Simulation summary

Within HSE06@PBE, SrHfCO in R3m ((0001) plane strained biaxially by -2.4%) is found to have a calculated band gap of 1.57 eV.
Within PET-OMat-S (machine-learned potential), Sn5Ge3 in Cm (+3% uniaxial strain along [010]) is found to have a volume of 32.2 Å³/atom.
Within Stillinger-Weber (force field), CdHg3Zn2Se6 in P3m1 is found to have a volume of 26.1 Å³/atom.
Within PBE+rVV10L, TiMoSe4 in Imma is found to have an energy of formation of -0.71 eV/atom.
CuBiH4 in Cmmm was studied in SevenNet-l3i5 (machine-learned potential) (remark: doubtful: it relaxed to a cell whose proportions differ from the given one's by over 8%), where its energy of formation equals 0.40 eV/atom.
CdMnPI in Cm ((001) plane strained biaxially by +1%) was studied in LDA, where its net moment equals 0.00 μB/atom.
B2 NiAl in Pm-3m (-0.75% biaxial strain in the (001) plane) was studied in EAM (force field) (remark: without LO-TO splitting), where its top optical phonon equals 327 cm-1.
AlTaCo6 in P4/mmm was studied in SevenNet-l3i5 (machine-learned potential), where its lowest optical phonon at the zone centre (negative if imaginary) equals 88.56 cm⁻¹.
Rb2GeS3 in C2/m ((100) in-plane biaxial strain of +1%, no out-of-plane cell relaxation) was studied in PBE, where its mean distance to the nearest neighbour equals 2.612 Å, its shortest distance from S to its first shell of neighbours equals 2.188 Å and its longest distance from S to its first shell of neighbours equals 2.323 Å.
Within HSE06@PBE, BaCaHf2O6 in P4/mmm is found to have a calculated smallest direct gap of 5.740 eV.
Li5Cl4Br in I4/mmm (12 GPa) was studied in PW91, where its mean electron mass equals 0.42 m_e.
LiAgFeNi3O8 in R3m was studied in PBE+U, where its density of states within about 0.4 eV of the Fermi level equals 0.430 states/eV per atom, its spin polarisation near the Fermi level equals 97.77 % and its largest spin moment on one atom equals 3.624 μB.
W3MoSe4Te4 in Pm (under uniaxial strain of -2.4% in the [100] direction) was studied in rev-vdW-DF2, where its hole mass (harmonic mean over directions) equals 0.588 m_e, its energy relative to the unstrained cell equals 6.337 meV/atom and its uniaxial stress, positive in tension equals -3.649 GPa.
Ge2STe in Pm ((001) in-plane biaxial strain of +1.6%, no out-of-plane cell relaxation) was studied in HSE06, where its calculated band gap equals 0.55 eV.
Within PBE+U, BaEuHg2S4 in Pmc2_1 is found to have a lattice constant a of 4.165 Å, a lattice constant b of 14.45 Å and a lattice constant c of 7.258 Å.
zinc telluride in P6_3mc was studied in PBE (remark: doubtful), where its mean electronic relative permittivity equals 8.926 and its long-wavelength refractive index (mean over directions) equals 2.988. Experiment gives ZnTe (F-43m) an electronic permittivity of 7.3 (optical dielectric constant). Experiment gives ZnTe (cubic, point group -43m, F-43m) a refractive index of 2.93 (single crystal, at 690 nm).